First-principles data

Mg2Ag5Cd [P4/mmm, tetragonal] was studied in r²SCAN+rVV10, where its weighted surface energy of the Wulff shape equals 1.198 J/m^2, its flatness of the crystal's equilibrium form equals 1, its crystal elongation from the Wulff construction equals 1.01, its particle sphericity from the Wulff construction equals 0.96 and its formation energy of a 5 nm nanoparticle equals 0.047 eV atom⁻¹.